DFT results

Calculations on the reaction of AlH(CH$_3$)$_2$ with SiH$_2$Cl$_2$ to form Al(SiHCl$_2$)(CH$_3$)$_2$ and H$_2$ in the gas phase with transition-state theory with Eckart tunneling on PBE0-D3(BJ)//ωB97X-D3(BJ) (remark: not checked against measurements) yield a log10 k$_{HPL}$ at 100 °C (k in cm³/molecule/s) of -25.0, a log10 k$_{HPL}$ at 200 °C (k in cm³/molecule/s) of -22.9, a log10 k$_{HPL}$ at 300 °C (k in cm³/molecule/s) of -21.4 and a log10 k$_{HPL}$ at 400 °C (k in cm³/molecule/s) of -20.4.
Calculations on the aqueous cleavage of the Si-N bond of SiF2-NH in the ring SiF2NH(SiH2NH)2 (a cluster model of silicon nitride) by HF with H3O⁺ (3 further explicit waters, etchant at 1 mol/L, its parts already together, associative path) with LC-ωPBE-D3(BJ)/SMD//B3LYP-D4 (remark: this method missed its lab check) yield a complexation free energy at 25 °C (reactant complex minus separated reactants) of 28.0 kJ/mol, a Gibbs free energy of the first intermediate (adduct) relative to the separated reactants at 25 °C of 10.3 kJ/mol, a Gibbs energy ΔG at 25 °C of transition state 2 (2 hydrogen transfers) referenced to infinitely separated reactants of 22.2 kJ/mol, a Gibbs free energy of the second intermediate (adduct) relative to the separated reactants at 25 °C of -14.0 kJ/mol, a Gibbs free energy of TS3 (Si-N bond cleavage) relative to the separated reactants at 25 °C of 0.1 kJ/mol and a product-complex free energy at 25 °C, referenced to the free reactants of -81.1 kJ/mol.
With optB88-vdW on rev-vdW-DF2 geometries, we obtain for an ordered monolayer of the alcohol C4H10O (R-OH → RO* + ½ H2, R = butyl) on pristine (0001) facet of Ru (4.54 molecules/nm², 2 per cell) (remark: not checked against measurements) an energy change per molecule on reaction of the gas with the uncoated surface (negative if energy is released) of -1.16 eV.
Calculations on B substituting for Si at the coincidence interface of Si-terminated CoSi2(111) with Ta-terminated WC-type TaN(0001) (one solute atom per 0.86 nm², matched at 7:12 surface cells, rotated by 10.9°, TaN strained by -2.2% and -2.2%) with RPBE (remark: the same calculation in r2SCAN missed its lab check; an idealized interface, with no sites tried inside the TaN; the conductor would break within itself first) yield a ΔW$_{sep}$ per solute atom (Rice-Wang), solute on the CoSi$_2$ fracture surface, negative for embrittlement of 0.94 eV.
With DFT-r2SCAN, we obtain for ZrO$_2$ in the monoclinic P21/c phase, Ga substituting on 12.5% of cation sites and F on 6.25% of anion sites (relaxed lattice parameters and positions (zero stress), one Zr$_{28}$Ga$_4$O$_{60}$F$_4$ SQS, no configurational averaging) (remark: not checked against measurements) a pseudocubic lattice parameter, shortest axis of 5.134 angstrom, an intermediate edge length of the pseudocubic cell of 5.153 angstrom and a long-axis lattice parameter of the pseudocubic cell of 5.366 angstrom.
Calculations on an O atom (bonded to 1 In and 3 Ga; 2.64 Å from the defect) at interstitial H (charge -1; as H on metal; nearest metals Ga at 1.7 Å, Ga at 2.2 Å, In at 2.3 Å, In at 2.9 Å and Ga at 3.1 Å) in amorphous In-Ga-O with In:Ga = 1:1 with LAK on r2SCAN geometries (remark: such values missed their lab check; a learned potential made the glass; usually not the lowest form at this charge; includes a lasting rearrangement of the glass) yield a NQCC C_Q for ¹⁷O of 2.63 MHz.
Calculations on the reaction [C4H9N]H* + HfCp(NMe2)3 → [C4H9N]Hf(C5H5)(NMe2)2* + HNMe2 (HfCp(NMe2)3 = (cyclopentadienyl)tris(dimethylamido)hafnium) at a full inhibitor layer of butylamine (bound by BuNH2 → C4H10N* + ½ H2; 6.1 per nm²) on clean (110) surface of tungsten (1.48 nm² periodic slab model) with rev-vdW-DF2//r2SCAN+rVV10 (remark: not checked against measurements; from a constrained structure, not a true saddle) yield an apparent activation energy relative to the separated reactants of 12.23 eV and a reaction barrier from the adsorbed state of 12.76 eV.
With binary-encounter-Bethe (BEB) theory on Hartree-Fock orbitals with an ωB97M-V threshold, we obtain for gaseous Se(NH2)2 (name: diamidoselenium) (remark: not checked against measurements) a peak electron-impact TICS of 9.12 Å² and a position of the maximum in the electron ionisation cross-section of 70 eV.
Calculations on an ordered monolayer of the alkene C14H12 (Si-H* + R-CH=CH2 → Si-CH2CH2R*, R = biphenyl-4-yl) on Si(111) with every atop Si site capped by one H atom (3.13 molecules/nm², 2 per cell) with r2SCAN+rVV10 on rev-vdW-DF2 geometries (remark: this kind of calculation missed its lab check; such changes were mostly too negative) yield a coating-induced work function change Δφ from the vacuum level shift under flat-band conditions of -0.35 eV.
Calculations on the reaction SiH3* + H* → SiH2* + H2(g) (elimination from an adsorbed fragment; the group's H leaves with the other site's H) at the two atoms of one dimer (Ge-SiH3 and Ge-H) on otherwise hydrogen-covered silicon (001)-(2×1) surface (2.36 nm² simulation cell) with HSE06-D3(BJ)//r2SCAN+rVV10 (remark: not checked against measurements; a spin crossing wasn't calculated; a structure isn't fully relaxed; the path's product lies well above the lowest) yield a reverse barrier from the adsorbed products of 0.09 eV.
With DFT-r2SCAN, we obtain for CoSi$_2$ in Fm$\bar{3}$m (fluorite lattice, [111] tensile loading under constant 4 GPa hydrostatic confinement, all other strains free to relax, stress and strain as increments from the hydrostatic preload) a Cauchy stress at 1% tensile strain of 2.62 GPa, a Cauchy stress at 2.5% tensile strain of 6.29 GPa, a Cauchy stress at 5% tensile strain of 11.2 GPa, a Cauchy stress at 7.5% tensile strain of 14.0 GPa and a Cauchy stress at 8.8% tensile strain of 14.6 GPa.
Calculations on gaseous BMe2Cl (name: chlorodimethylborane) with r2SCAN-D4//ωB97X-D3(BJ) (remark: this method's mean absolute error is over its lab check's limit) yield a VIE of 10.32 eV.
With LAK, we obtain for HgIn in R-3m (r2SCAN structure) a (ρ₀λ)_a, constant mean free path of 9.05 ×10⁻¹⁶ Ω m², a ρ₀λ product along c (constant mean free path approximation) of 7.48 ×10⁻¹⁶ Ω m² and a ρλ (constant λ, from direction-averaged σ) of 8.46 ×10⁻¹⁶ Ω m².
With ωB97M-V/SMD//B3LYP-D4, we obtain for the aqueous cleavage of the Si-C bond of Si(OH)3-CH2NH2 (a cluster model of a low-k film, as made or after a plasma) by HF2⁻ (3 further explicit waters, etchant at 1 mol/L, associative path) (remark: this method missed its lab check) a complexation free energy at 25 °C (reactant complex minus separated reactants) of -18.4 kJ/mol, a Gibbs energy of activation Δ‡G for TS1 measured from the isolated reactants (formation of the Si-F bond, 25 °C) of 6.3 kJ/mol, a relative Gibbs energy of the intermediate adduct (25 °C, separated reactants taken as zero) of -8.3 kJ/mol, a free energy of the second transition state (Si–C bond breaking and hydrogen transfer) relative to the isolated reactants at 25 °C of 86.3 kJ/mol and a product-complex free energy at 25 °C, referenced to the free reactants of -121.2 kJ/mol.
Calculations on an In atom (bonded to 6 O; 3.83 Å from the defect) at an O vacancy holding two H (charge 0; as two H on metals; the missing O was bonded to 2 In and 2 Ga; nearest metals Ga at 2.1 Å, In at 2.1 Å, Ga at 2.2 Å, In at 2.5 Å and Ga at 3.3 Å) in amorphous In-Ga-O with In:Ga = 3:1 with LAK on r2SCAN geometries (remark: such values missed their lab check, which had only other elements; a learned potential made the glass) yield a C_Q (e²qQ/h) of ¹¹⁵In of -44 MHz.
Calculations on the removal of one surface atom as Ge(g) on initially bare Ge(100), with buckled dimers (p(2×2)), after adsorbing 1.6 O per nm² (1.28 nm² cell) with RPBE//r2SCAN+rVV10 (remark: not checked against measurements; a rebuilt layer, which a real surface needn't reach; an upper bound) yield an energy of removal at the most favourable site found, using surface ligands where any are needed of 4.16 eV.
Calculations on HfBeSi in P6$_3$/mmc (after r2SCAN structural relaxation) with HSE06 + Boltzmann transport with a constant mean free path (remark: not checked against measurements) yield a transverse orbital magnetoresistance Δρ/ρ at Bλ = 100 T nm (averaged over three axes) of 9.8 %, a transverse orbital magnetoresistance Δρ/ρ at Bλ = 1000 T nm (averaged over three axes) of 180 %, a longitudinal orbital MR ratio [ρ(B) − ρ(0)]/ρ(0) at Bℓ = 100 T nm, three-axis mean of 6.5 % and a longitudinal orbital MR ratio [ρ(B) − ρ(0)]/ρ(0) at Bℓ = 1000 T nm, three-axis mean of 65 %.
Calculations on Lu2Mo2C3 in C2/m (r2SCAN structure, axes b < c < a) with r2SCAN + spin-orbit coupling yield a ρλ (constant λ, from direction-averaged σ) of 26.7 ×10⁻¹⁶ Ω m².
With harmonic transition-state theory on rev-vdW-DF2, we obtain for the reaction CHCH2CCCHCHC* → CHCHCCCHCHC* + H* on Ir(211) (remark: this method missed its lab check on barriers) a log10(k$_1$/s⁻¹), forward step, T = 200 °C of 6.8, a log10(k$_1$/s⁻¹), forward step, T = 300 °C of 8.1, a log10(k$_1$/s⁻¹), forward step, T = 400 °C of 9.0 and a log10 k$_b$ (s⁻¹ per site, unit coverages) at 300 °C of 4.0.
With rev-vdW-DF2, we obtain for Ti(NH)I$_2$* dissociation to TiNI$_2$* + H* on the TiN(100) surface exposing both N and Ti a stretched N-H bond length in the TS geometry (bond breaking) of 1.36 angstrom, an abs(ν$_{imag}$) at the TS, rigid slab of 1416 1/cm, a transition-state net Bader charge of the adsorbate of -0.38 e and a ZPE correction to the forward barrier of -0.11 eV.
Calculations on HfIrSn in P$\bar{6}$2m (after r2SCAN structural relaxation) with DFT-HSE06 yield an average Fermi velocity of 7.77 ×10⁵ m/s.
Calculations on Li$_2$AgSn$_2$ in I4$_1$/amd (after r2SCAN structural relaxation) with HSE06 + Boltzmann transport with a constant mean free path (remark: the same calculation in r2SCAN missed its lab check) yield a Hall carrier density at 295 K from the absolute value of the average Hall coefficient of 0.844 ×10²² cm⁻³ and a μ$_H$(295 K) per nm of mean free path of 3.31 cm2/V·s.
Calculations on an O atom (of a hydroxyl; neighbours In at 2.20 Å (which has 6 O), In at 2.23 Å (6 O), In at 2.29 Å (6 O); H at 0.995 Å; 1.0 Å from the defect) at interstitial H (charge +1; as a hydroxyl; nearest metals In at 2.6 Å, In at 2.7 Å, In at 2.7 Å, In at 2.8 Å and In at 3.0 Å) in amorphous In-Zn oxide (In:Zn = 5:1) with r2SCAN ΔSCF (remark: a learned potential made the glass; without the cell's charged background, about 0.2 eV higher per unit of positive charge) yield an O 1s core-level binding energy shift relative to the O average in the defect-free film of 1.92 eV.
Calculations on the CH$_3$CH$_2$CH$_3$ adsorbate on Rh(111) with RPBE//rev-vdW-DF2 (remark: the same calculation in rev-vdW-DF2 missed its lab check) yield an adsorption energy ΔE$_{ads}$ (exothermic negative) of 0.29 eV and a formation energy relative to CH$_4$(g) and H$_2$(g) of 1.90 eV.